First-principles data

molybdenum monophosphide (MoP) in P-6m2, hexagonal, free-standing (10-10) nanofilm (thickness 1.12 nm), 8 atomic planes, asymmetric terminations, P-terminated upper surface with an ordered array of 9.7 Cl adatoms per nm², 300 K, current parallel to [1-210] / r2SCAN (remark: not checked against measurements; the adsorbed atoms are so close that they probably repel and overlap) / ballistic conductance per unit width at E − E_F = -0.2 eV 8.38 G₀/nm / ballistic conductance per unit width at E − E_F = -0.1 eV 7.79 G₀/nm / ballistic conductance per unit width at E − E_F = +0.1 eV 7.60 G₀/nm / ballistic conductance per unit width at E − E_F = +0.2 eV 7.77 G₀/nm
monoclinic P21/c ZrO2 with 3.12% cation-site Sr doping and 1.56% of O sites vacant for charge compensation, on a (111) polar-phase template at +3% epitaxial strain, in its own energetically favored orientation, one Zr31SrO63 quasirandom configuration / r2SCAN (remark: not checked against measurements) / average clamped static dielectric constant 21.9 / static permittivity normal to the film at fixed strain, with its long axis at about 55° to the film's normal, its twofold axis at about 55° to the film's normal and the normal within its obtuse angle 22.4 / orientationally averaged ε_∞ 4.91 / lowest eigenvalue of the clamped static dielectric tensor 18.0 / middle principal static relative permittivity at fixed strain 23.0 / maximum principal static dielectric constant, strain-clamped 24.7
amorphous multicomponent oxide with In, Ga and Zn cations in a mole ratio of 1:3:2, Zn atom (bonded to 4 O; 2.58 Å from the defect) at interstitial H (charge -1; as a hydroxyl; nearest metals Zn at 2.6 Å, In at 2.6 Å, In at 2.7 Å, Ga at 3.0 Å and Ga at 3.1 Å) / r2SCAN (remark: not checked against measurements; a learned potential made the glass; metals trap two of the electrons, and in HSE06 such forms are almost never as stable as charge +1; without the cell's charged background, about 0.2 eV higher per unit of positive charge; with the core hole its sign may differ) / Zn 1s binding energy shift without final-state effects, relative to the Zn average in the defect-free film 0.07 eV / change in the atom's initial-state Zn 1s binding energy on introducing the defect -0.11 eV
a 3-atom Co cluster on bare TiN(111), ending in Ti, lowest form found, unreacted with the surface / r2SCAN+rVV10 (remark: this method missed its lab check; the slab's magnetism may be an artefact; its magnetic state differs between methods) / energy released per atom when isolated adatoms aggregate into the cluster (positive if exothermic) 0.28 eV / detachment energy of one atom to an isolated adatom 0.59 eV / per-atom atomization energy of the supported cluster, to free atoms and the bare surface 4.45 eV
α-calcium difluoride, B interstitial / r2SCAN with HSE06 band edges (remark: a lower state may be missing; such peaks were too low in GaN) / PL band maximum ħω_max for radiative capture of a VBM hole in charge state +1 2.27 eV
adsorbed SiHCl2 on the Si termination of C49-TiSi2(021) (indexed with a < c < b) / rev-vdW-DF2 (remark: this method missed its lab check) / energy of formation from HCl(g), SiH4(g) and H2(g) -2.53 eV
conversion of Al(CH3CH(CH2)CH3)3* and ScI3* into Al(CH3CH(CH2)CH3)3I* and ScI2* on aluminum/scandium-terminated Al3Sc(111) / harmonic transition-state theory on optB88-vdW//rev-vdW-DF2 (remark: the same calculation in rev-vdW-DF2 missed its lab check on barriers; an adsorbate has partly split; no saddle, and the path may rise further) / lg(k_rev/s⁻¹) at 300 °C, site-normalised, unit coverages 13.1
gas-phase dissociation Ir(acac)⁻ → Ir + acac⁻, acac: acetylacetonato / ωB97M-V//ωB97X-D3(BJ) (remark: not checked against measurements; includes a large, rough spin-orbit shift; a ground state's spin is unsure) / dissociation energy at 0 K 1.11 eV